Calculated properties

Crystal & Symmetry & System & Functional & Result \\
\hline
LaRu$_{2}$Ge$_{2}$(100) slab & I4/mmm & d$_{slab}$ = 6.4 Å & PBEsol & work function φ 4.1 eV \\
Mo$_{3}$VSeTe$_{7}$ & P3m1 & Sb substituting for Te (site 6 of 7), 1/21 substitution & r2SCAN+rVV10 & total magnetic moment per cell 3.908 μB; largest local spin magnetic moment μ$_{spin}$ 1.491 μB \\